Simulation summary

Compound & Space group & Case & Theory & Ionisation energy [eV] \\
\hline
Sc2Zr2O7(110) surface & C2/m, monoclinic & film 15.8 angstroms in thickness & GGA-PBEsol & 6.88 \\